crystal	space group	method	remark	Rh4Pd–Ni4Pd mixing energy (Immm endmembers as reference) [meV per atom]
NiRh7Pd2	C2	HSEsol	doubtful: the cells may be in different spin or electronic states, so their differences needn't come from the stated change	-27.93